{"compound": "SiH3N(CH3)2 + H2O2 → SiH3OOH + HN(CH3)2 (gas-phase protonolysis)", "method": "transition-state theory with Eckart tunneling on r²SCAN-D4//ωB97X-D3(BJ)", "remark": "the same calculation in ωB97M-V missed its lab check on rates", "log₁₀ of the second-order rate constant (cm³ molecule⁻¹ s⁻¹) in the infinite-pressure limit at 100 °C": -18.7, "log₁₀ of the second-order rate constant (cm³ molecule⁻¹ s⁻¹) in the infinite-pressure limit at 200 °C": -17.8, "log₁₀ of the second-order rate constant (cm³ molecule⁻¹ s⁻¹) in the infinite-pressure limit at 300 °C": -17.2, "log₁₀ of the second-order rate constant (cm³ molecule⁻¹ s⁻¹) in the infinite-pressure limit at 400 °C": -16.7}
{"compound": "amorphous indium gallium oxide with an atomic In:Ga ratio of 1:1", "system": "O atom (bonded to 3 In at 2.08 to 2.13 Å), quenched structure 7, no defects", "method": "LAK on r²SCAN geometries", "remark": "such values missed their lab check; a learned potential made the glass", "¹⁷O quadrupolar coupling constant C_Q [MHz]": 5.57}
{"compound": "silylated SiO2 (α-cristobalite, (101) face) with 2.4 –OSi(CH₃)₃ and 2.4 residual OH per nm²", "system": "surface Si atom (bonded to O and 2 C, and to O of the adsorbate; 1.2 Å below the adsorbate-free surface's top heavy atom) beside reacted trifluoroacetylacetone (enol) (turned into C6H8F3O2 (with CH3 from the slab, on Si)), adsorbed at an areal density of 0.61/nm²", "method": "PBEsol ΔSCF on r²SCAN+rVV10 geometries", "remark": "its lab check passed, but had no case like this; one of several forms of this termination; other products may be lower", "binding energy Eb of the silicon 2p3/2 level with respect to the vacuum level of the surface without adsorbates (calibrated to one measured line) [eV]": 106.35, "ΔEB(Si 2p3/2) relative to the substrate line [eV]": -1.24}
{"compound": "all-amorphous HfO2-on-InGaZn4O7 stack", "system": "O atom (bonded to 1 Ga at 1.89 Å, 2 Zn at 2.00 to 2.02 Å and 1 Hf at 2.32 Å; 2.8 Å from the defect's centre; 0.6 Å into the amorphous InGaZn4O7 from the interface) at an O vacancy with 2 N in place of 2 O beside it (charge 0; 1.1 Å into the amorphous InGaZn4O7 from the interface) in a stack", "method": "PBEsol ΔSCF on HSE06 geometries", "remark": "atoms' shifts narrowly missed their lab check; one small model of the interface; includes a wider rearrangement of the stack", "O 1s chemical shift from the average binding energy in the bulk-like region of the amorphous InGaZn4O7 in the absence of the defect [eV]": -0.46, "ΔE_init(O 1s) relative to the mean binding energy inside defect-free a-InGaZn4O7 [eV]": -0.59, "core-hole relaxation contribution to the O 1s chemical shift vs. the defect-free a-InGaZn4O7 interior average [eV]": 0.13}
{"compound": "monoclinic HfO2", "space_group": "No. 14", "system": "complex formed by N on the O site and N on the O site, O sites with 3 Hf ligands, mean bond length 2.08 Å, and 3 Hf ligands, mean bond length 2.08 Å, net spin moment 2 μB when the charge is +2 and 1 μB when it is +1", "method": "r²SCAN", "remark": "the spin is unsure; such barriers missed their lab check, and real ones can be far lower", "classical electron trapping barrier from configuration-coordinate potential energy curves, defect charge +2 before capture [eV]": 0.72, "Marcus activation energy for electron capture by the defect in charge state +2 [eV]": 0.57}
{"compound": "pristine hexagonal La2O3(0001)", "system": "O atom (bonded to C; O-C 1.15 Å) of intact adsorbed Mo(CO)6, adsorbed at an areal density of 0.83/nm²", "method": "r²SCAN on r²SCAN+rVV10 geometries", "remark": "a bond of the surface opens; a little less sure, as it converged slowly", "Bader charge on core-ionised O, counting the hole's positive charge [e]": -0.69, "Bader electrons gained by the adsorbate upon core-hole creation (overestimates the charge transfer)": 0.17}
{"compound": "Se-for-anion substituted Pca21 ZrO2, 3.12% of the anion sites", "system": "σ = 0, Zr32O62Se2 cell, uniform +P → tetragonal → −P switching", "method": "r²SCAN", "remark": "not checked against measurements; the tetragonal structure is no minimum here, so the path may pass by others", "energy of the polarization-reversed state with respect to the starting state, for a fixed dopant arrangement [meV per formula unit]": 0.0, "spontaneous polarisation along c, taken as half the switched charge [μC cm⁻²]": 60.3}
{"compound": "(110) surface of diamond covered with hydrogen except at the reaction site", "system": "reaction H(g) + CH3* → CH2* + H2(g) (abstraction by a radical) at a surface C atom, adjacent C-H group, surface supercell of 1.07 nm²", "method": "HSE06-D3(BJ)//r²SCAN+rVV10", "remark": "r2SCAN+rVV10 missed its lab check on barriers", "activation barrier from the adsorbed state [eV]": 0.17, "apparent barrier referenced to separated reactants [eV]": 0.13, "activation energy of the reverse reaction starting from the adsorbed products [eV]": 0.59, "max(Ej − Ei) over all states i and later states j of the reaction path, including the desorbed state [eV]": 0.17}
{"compound": "a-In–Ga–Zn–O with cation ratio In:Ga:Zn = 2:1:3", "system": "Ga atom (neighbours O at 1.81, 1.86, 1.89 and 1.89 Å; nearest metal Zn at 3.06 Å), quenched structure 6, no defects", "method": "r²SCAN ΔSCF", "remark": "not checked against measurements; a learned potential made the glass", "Ga 2p core-level binding energy shift relative to the Ga average in the defect-free film [eV]": 0.33}
{"compound": "gaseous BH(tBu)2⁺", "system": "doublet, cation of: bis(tert-butyl)borane", "method": "ωB97X-D3(BJ)", "central atom–ligand distance d(B–H) [Å]": 1.188, "min. B-C distance (centre to ligand) [Å]": 1.556, "max. central atom-ligand distance d(B-C) [Å]": 1.795, "angle C-B-C [deg]": 125, "narrowest C–B–H angle [deg]": 106, "maximum bond angle θ(C-B-H) [deg]": 127}
{"compound": "amorphous In-Ga-Zn oxide (In:Ga:Zn = 1:3:2)", "system": "Zn atom (bonded to 4 O at 1.92 to 2.12 Å), defect-free, quenched sample 6", "method": "LAK on r²SCAN geometries", "remark": "such values missed their lab check; a learned potential made the glass", "nuclear quadrupole coupling constant C_Q of ⁶⁷Zn [MHz]": 31.6}
{"compound": "reaction Ru(EtCp)2* → Ru(EtCp)* + (EtCp)* on Ru(10-15) precovered with 5.9 NH per nm²", "system": "1.69 nm² surface supercell", "method": "optB88-vdW//rev-vdW-DF2", "remark": "the same calculation in rev-vdW-DF2 missed its lab check on clean surfaces' barriers; the layer rearranges into a higher form than its reference, and a lower one may exist; an adsorbate's ring lies on the surface, and has nearly left its metal; an adsorbed state may be short-lived; the barrier may be too high, as the path starts above the reactants' lowest state; the search may have missed a lower arrangement of the layer", "activation energy (Ea) relative to the adsorbed reactant state [eV]": 0.35}
{"compound": "In-P bond oxidation in an aqueous medium with Br2 as the oxidizing agent (InP represented by an InCl2(H2O)-PH2 cluster)", "system": "with 3 extra water molecules treated explicitly, 1 mol L⁻¹ etchant, oxidation via a multistep mechanism", "method": "r²SCAN-D4/SMD//B3LYP-D4", "remark": "this method missed its lab check; no saddle was found, so a constrained structure stands in for it; includes the metal's uptake of water; the metal may hold too few waters", "G(TS1) − G(separated reactants) for P–Br formation and Br–Br scission at 25 °C [kJ mol⁻¹]": 18.7}
{"compound": "wurtzite Al0.67Sc0.33N with As on 8.33% of the anion sites", "system": "stress-free, one quasi-random Al32Sc16N44As4 cell, single domain", "method": "GGA-PBEsol", "remark": "not checked against measurements", "piezoelectric tensor component e33 [C/m²]": 1.79, "piezoelectric tensor component e31 [C/m²]": -0.57, "piezoelectric tensor component e15 [C/m²]": -0.25, "clamped-film piezoelectric coefficient e31,f [C/m²]": -1.43}
{"compound": "tetragonal SrTiO3", "space_group": "No. 140", "system": "Au on the Ti site, net magnetization 1 μB (q = -2), 0 μB (q = -3)", "method": "DD-r²SCAN", "remark": "one charge is never the lowest (negative U); depends on the cell's size; may include a distortion of the host itself; such values missed their lab check", "reorganization energy in charge state -2, from the optimized geometry of charge state -3 [eV]": 1.55, "reorganization energy in charge state -3, from the optimized geometry of charge state -2 [eV]": 1.81}
{"compound": "CuAu-I ordered InGaAs2", "system": "Ag on the Ga site, chemically ordered alloy, most stable configuration at every charge state", "method": "DD-r²SCAN", "remark": "not checked against measurements", "lowest eigenvalue of the elastic dipole tensor in charge state -1, with the Fermi level at the VBM (positive for lattice expansion) [eV]": 0.4, "elastic dipole P_mid (intermediate eigenvalue, positive for outward expansion of the crystal), charge -1, EF = VBM [eV]": 3.1, "largest principal value of the elastic dipole tensor in charge state -1 with the Fermi level at the VBM (positive for lattice expansion) [eV]": 3.1}
{"compound": "MgZnO2 (Pmc21) with Ga on 12.5% of the Mg sites (2.6×10²¹ cm⁻³)", "system": "ordered alloy, periodic array of neutral dopants, at the undoped r2SCAN lattice, no spin-orbit coupling", "method": "TASK on r²SCAN geometries", "remark": "the same calculation in HSE06 missed its lab check", "calculated energy gap change due to doping, between the band edges of host character [eV]": -0.379}
{"compound": "extra Cl atom at an interstitial site near the amorphous HfO2/amorphous In3GaZn2O8 interface", "system": "0.3 Å from interface 2 on the a-In3GaZn2O8 side, q = +1: 1 O + 1 Zn neighbours, q = -1: 2 Hf + 1 Zn neighbours", "method": "HSE", "remark": "one site in one model; a metastable level; the glass itself may hold the carrier; includes a wider rearrangement of the stack; the defect moves or rebonds away from this site; not converged with the cell's size; this method missed its lab check", "(0/-1) charge transition level above the a-In3GaZn2O8 VBM [eV]": 0.85, "EC − Et (0/-1, a-In3GaZn2O8) [eV]": 1.42, "(0/-1) charge transition level above the a-HfO2 VBM [eV]": 0.82, "EC − Et (0/-1, a-HfO2) [eV]": 4.73}
{"compound": "silicon monovacancy near the interface of HfSiO4 with the (001) face of silicon", "system": "interface 1 (upper (001) face of Si, against HfSiO4), 1.8 Å into the Si, site coordinated by 4 Si, EF at VBM of Si, Si reference", "method": "HISS", "remark": "one site in one model; a nearby site is lower; a lower state of another sort isn't counted; the defect moves or rebonds away from this site; not checked against measurements", "ΔHf (q = +2) [eV]": 2.17}
{"compound": "amorphous indium gallium oxide with an atomic In:Ga ratio of 2:1", "system": "In atom (bonded to 6 O at 2.09 to 2.25 Å), quenched structure 6, no defects", "method": "LAK on r²SCAN geometries", "remark": "such values missed their lab check, which had only other elements; a learned potential made the glass", "¹¹⁵In C_Q [MHz]": -207}
{"compound": "thermal ALD of TiSi on Si-terminated TiSi(210) (axes b < c < a) from TiCpCl3, then Si2Cl6, then H2", "system": "doses: 10 Pa for 2 s then 100 Pa for 10 s then 100 Pa for 10 s, with 5 s purges", "method": "a mean-field microkinetic model on optB88-vdW//rev-vdW-DF2 (worse than guessing on published processes)", "remark": "this model missed its lab check; the model has no sink for the precursor's carbon, so any that stays limits growth; some by-products' volatility is assumed; etching, with solid TiC favoured; that may be false, as this functional puts deposition too far uphill; the amount may depend on the film's assumed reach; the cycles swing, perhaps falsely, and their mean is taken; etching may be this functional's error", "net Si atom uptake per ALD cycle at 400 °C [atoms/nm²]": -1.0, "net Ti atom uptake per ALD cycle at 400 °C [atoms/nm²]": -1.0}
{"compound": "the reaction ScCp2Cl* → ScCp2* + Cl* on Al/Sc-terminated Al3Sc(111) precovered with 6.9 CH3 per nm²", "system": "2.03 nm² cell", "method": "rev-vdW-DF2", "remark": "this method missed its lab check on clean surfaces' barriers", "activation energy (Ea) relative to the adsorbed reactant state [eV]": 1.05, "TS energy vs. gas-phase reactant [eV]": 0.28}
{"compound": "4H-SiC", "space_group": "No. 186", "system": "complex formed by Be on the Si site and vanadium on the Si site, 4H polytype, charge 0, spin 1/2, on the hexagonal site of Si and the quasi-cubic site of Si, about C1 symmetry, nucleus: V with 4 C at 1.85 to 1.97 Å, part of the defect, 4.45 Å from the atom with the most spin", "method": "DD-PBE0 on HSE06 geometries", "remark": "not checked against measurements", "vanadium-51 quadrupolar coupling CQ [MHz]": -3.70}
{"compound": "gaseous Ir(hfac)(CO)", "system": "name: carbonyl(hexafluoroacetylacetonato)iridium", "method": "G0W0@ωB97X-D3(BJ)//ωB97X-D3(BJ)", "remark": "not checked against measurements", "binding energy of occupied level 25, counted from the highest, with levels of like energy grouped [eV]": 21.5, "binding energy of occupied level 26, counted from the highest, with levels of like energy grouped [eV]": 22.5, "binding energy of occupied level 27, counted from the highest, with levels of like energy grouped [eV]": 24.2, "binding energy of occupied level 28, counted from the highest, with levels of like energy grouped [eV]": 25.1, "binding energy of occupied level 29, counted from the highest, with levels of like energy grouped [eV]": 26.1, "binding energy of occupied level 30, counted from the highest, with levels of like energy grouped [eV]": 33.5}
{"compound": "AlN(0001) with 75% OH and 25% H2O on the top-layer Al sites", "system": "Cl atom (in ClH2Si; bonded to Si; accepting 2 H bonds from O) of reacted SiH2Cl2 (split into ClH2Si (on O) and Cl (with no bond to the surface)), adsorbed at an areal density of 1.00/nm²", "method": "PBEsol ΔSCF on r²SCAN+rVV10 geometries", "remark": "its lab check passed, but had no case like this; the slab has an unscreened polarization field; the surface is metastable, as it has a lower form; the slab's own field lowers the top's lines by roughly 0.55 eV against the substrate's; other products may be lower", "binding energy Eb of the chlorine 2p3/2 level with respect to the vacuum level of the surface without adsorbates (calibrated to one measured line) [eV]": 204.35}
{"compound": "near-interface Si-N bond (regular, non-defective) in Si3N4 on polar-face Al0.25Ga0.75N", "system": "1.1 Å into the amorphous Si3N4 from interface 2, the N face, (000-1), of Al0.25Ga0.75N against Si3N4, total charge 0, reaction: Si-N + H2O → Si-OH + H-N", "method": "r²SCAN + transition-state theory with a kT/h prefactor", "remark": "one path at one site in one model; the bonds that change differ from those named; an end point may not be fully relaxed; may include a change elsewhere in the stack; more than one step, with one saddle converged; not checked against measurements", "log10(k_forward [s⁻¹]), ZPE included, at 125 °C": -11.3, "log10(k_forward [s⁻¹]), ZPE included, at 400 °C": -1.2}
{"compound": "hydroxylated anatase TiO2 (001) facet with 4.7 singly coordinated OH groups per nm²", "system": "O atom (in C11H19O2Ti; bonded to C and Ti) of the adsorbed product of the step O-Ti(C5Me5)(OMe)2* + H2O → O-Ti(C5Me5)(OH)(OMe)* + MeOH (earlier: Ti(C5Me5)(OMe)3 binds at O-H and loses OMe as MeOH), adsorbed at an areal density of 0.78/nm²", "method": "r²SCAN+rVV10", "remark": "the real surface's full reconstruction is left out; the product may have lower forms", "interatomic distance between bonded O and C atoms [Å]": 1.40, "interatomic distance between bonded O and Ti atoms [Å]": 1.78, "height above the topmost non-hydrogen atom of the adsorbate-free surface [Å]": 1.5}
{"compound": "cyclo[CCCHCHCHCH](ads) → cyclo[CCCCHCHCH](ads) + H(ads) on Si/Ti-terminated TiSi2(131) (C54 structure, axes a < b < c)", "method": "harmonic transition-state theory on optB88-vdW//rev-vdW-DF2", "remark": "the same calculation in rev-vdW-DF2 missed its lab check on barriers", "base-10 logarithm of the forward reaction rate constant in s⁻¹ at 200 °C": 0.0, "base-10 logarithm of the forward reaction rate constant in s⁻¹ at 300 °C": 2.3, "base-10 logarithm of the forward reaction rate constant in s⁻¹ at 400 °C": 4.0, "log10 of the reverse rate constant in s⁻¹ at 300 °C, per site at unit coverages": 6.3}
{"compound": "hydroxylated wz-ZnO(0001) (5.6 μ-OH nm⁻²)", "system": "Br atom (in Br3Sn; bonded to Sn) of the adsorbed product of the step O-H* + SnBr4 → O-SnBr3* + HBr, adsorbed at an areal density of 0.92/nm²", "method": "HSE06 ΔSCF on r²SCAN+rVV10 geometries", "remark": "not checked against measurements; the slab has an unscreened polarization field; the product may have lower forms; less sure, as electrons probably drifted into a level that the hole pulls down", "Br 3d5/2 binding energy minus that of Br bonded to Sn in gaseous SnBr4 [eV]": -3.39}
{"compound": "reaction MoCp2* → Mo(Cp)* + (Cp)* on Mo/Si-terminated tetragonal MoSi2(110)", "method": "harmonic transition-state theory on rev-vdW-DF2", "remark": "this method missed its lab check on barriers", "base-10 logarithm of the forward reaction rate constant in s⁻¹ at 200 °C": 6.2, "base-10 logarithm of the forward reaction rate constant in s⁻¹ at 300 °C": 7.5, "base-10 logarithm of the forward reaction rate constant in s⁻¹ at 400 °C": 8.4, "log10 of the reverse rate constant in s⁻¹ at 300 °C, per site at unit coverages": 8.2}
{"compound": "hydroxylated (111) surface of bixbyite-type In2O3, bearing 3.4 bridging OH groups per square nanometre", "system": "reaction O-H* + GaMe3 → O-GaMe2* + CH4 (first ligand exchange), surface cell area 1.78 nm²", "method": "r²SCAN+rVV10", "remark": "this method missed its lab check on barriers; a higher saddle may lie on the way", "activation barrier from the adsorbed state [eV]": 0.94, "apparent barrier referenced to separated reactants [eV]": -0.60, "reverse barrier from an intermediate [eV]": 1.49, "max(Ej − Ei) over all states i and later states j of the reaction path, including the desorbed state [eV]": 0.94}
{"compound": "near-interface Si dangling bond with three O back-bonds at SiO2/Si-strained Si0.5Ge0.5(001)", "system": "3.6 Å into the amorphous SiO2 from interface 2, total charge 0, reaction: Si-H + H′2 → Si-H′ + HH′", "method": "RPBE + transition-state theory with a kT/h prefactor", "remark": "one path at one site in one model; an end point may not be fully relaxed; the path dips below its end; the same calculation in HSE06 missed its lab check", "log10 of the reverse-reaction rate per second with zero-point vibrational energy correction, 125 °C": -19.2, "log10 of the reverse-reaction rate per second with zero-point vibrational energy correction, 400 °C": -5.9}